Task: estimate the transition-state theory on rev-vdW-DF2//r2SCAN+rVV10 result for trimethylindium adsorbed on a full inhibitor layer of aniline (bound by aniline → C6H6N* + ½ H2; 4.5 per nm²), less one molecule per cell, on pristine TiN(100) (1.78 nm² of surface per supercell) (remark: not checked against measurements; with estimated vibrations).
Answer: Arrhenius activation energy of molecular desorption (250 °C) 0.78 eV, log10 of the rate constant of molecular desorption in s⁻¹ (150 °C) 9.0, log10 of the rate constant of molecular desorption in s⁻¹ (250 °C) 10.8 and log10 of the rate constant of molecular desorption in s⁻¹ (350 °C) 12.0

Q: What does transition-state theory on HSE06-D3(BJ)//r2SCAN+rVV10 give for the reaction O-H* + RuCp2 → O-Ru(C5H5)* + CpH (RuCp2 = bis(cyclopentadienyl)ruthenium) on dried a-SiO2 substrate with strained Si exposed at the surface and free OH at 1.4 groups/nm² (1.45 nm² surface unit cell, gas-phase pressure of 10 Pa) (remark: r2SCAN+rVV10 missed its lab check on sticking probabilities; one patch of a glass that a learned potential made; the slab has a lower form)?
A: The log10 of the net rate per site in s⁻¹, ignoring competing reactions (150 °C) is -18.9, the log10 of the net rate per site in s⁻¹, ignoring competing reactions (250 °C) is -14.3, the log10 of the net rate per site in s⁻¹, ignoring competing reactions (350 °C) is -11.4 and the log10 of the net rate per site in s⁻¹, ignoring competing reactions (450 °C) is -9.5.